Calculated properties

DFT (PBEsol) gives ordered Ba0.25Sr0.75O in Cmmm a calculated widest DOS gap near the Fermi level EF of 2.598 eV and a calculated HOMO-LUMO gap of 2.598 eV.
DFT (PBEsol) predicts that a slab cut parallel to the (100) plane of BaAg2Ge2 (slab thickness of about 9 Å) has an E_vac − EF of 3.74 eV.
DFT-LDA predicts that a (0001) film of CrAl3 (about 9 Å thick) has a calculated band gap Eg of 0.00 eV.
HSE06 hybrid DFT predicts that Ta4GaTe4S4 in F-43m has a calculated band gap Eg of 0.00 eV.
LAK predicts that Cr substituting for Li (3-fold site) in Li2O in Pnma (1 in 32) has a total magnetization of the cell of 5 Bohr magnetons and a largest atomic spin magnetic moment of 4.324 Bohr magnetons.
HSE12 gives the (100) surface of Pd5Au in C2/m (11.3 Å film) an E_vac − EF of 5.38 eV.
HSE06 hybrid DFT predicts that the (010) surface plane of In2F3 in C2/m (8.6-Å-thick slab) has a calculated minimum direct band gap of 2.754 eV.
HSE06 hybrid DFT predicts that the (110) surface plane of Cs2KCrBr6 in Fm-3m (15.7-Å-thick slab) has a surface formation energy of 0.15 J/m².
PBEsol+DMFT predicts that a substitutional Rh impurity at the Nb site in NbO (niobium monoxide) in Pm-3m (x_Rh = 16.7%) has a largest screened d-shell local moment in the paramagnetic phase of 0.084 Bohr magnetons and a largest instantaneous d-shell moment m_inst of 1.554 Bohr magnetons.
r2SCAN meta-GGA predicts that the (110) surface plane of TaIr in P4/mmm (10.1-Å-thick slab) has an E_vac − EF of 4.69 eV.
DFT (PBEsol) predicts that the (110) surface plane of Ti3VCo4 in P4/mmm (6.2-Å-thick slab) has a surface formation energy of 2.10 J/m².
HSE06 hybrid DFT gives BaAl4O7 in P63/m a calculated band gap Eg of 6.44 eV.
PBEsol+D3(BJ) predicts that the (010) surface of BeCdSe2 in Pmc21 (13.9 Å film) has a calculated band gap Eg of 1.67 eV.
r²SCAN+SOC gives the (100) surface plane of Cd3Se2Te in Imm2 (13.2-Å-thick slab) a VBM depth below vacuum of 5.68 eV.
r2SCAN meta-GGA gives a neutral Mo-on-Ni antisite in MoFeRhNi in I-4m2 (36-atom simulation cell, with respect to the elemental phases) an E_form of 1.24 eV.
r²SCAN+D4 gives ordered GaSe0.5S0.5 in Cm a calculated minimum direct band gap of 1.831 eV.